| Crystal | Space group | System | Method | Result |
|---|---|---|---|---|
| Hf3Nb2Pt | Cmmm | fixed Ta3Nb2Pt cell | r²SCAN | ⟨dNN⟩ 2.790 Å; mean first-shell distance ⟨R⟩ for the Hf site 2.978 Å |
| NaLi3Au4Br8 | R-3m | under biaxial strain of +2.4% in the (0001) plane, other dimensions fixed | HSE | ⟨dNN⟩ 2.522 Å; shortest center-to-vertex distance in the Li coordination polyhedron 2.806 Å; longest Li bond length in the first coordination shell 2.860 Å |